DFT results

Compound	Symmetry	Functional	Remark	ΔE_mix vs. Immm VPd2 and Immm TiPd2 [meV/atom]
monoclinic Pd8V3Ti	C2/m	HSE06 hybrid DFT	doubtful: it includes the strain energy of another functional's geometry	7.965
monoclinic Pd4VTi	C2/m	HISS	doubtful: it includes the strain energy of another functional's geometry	9.155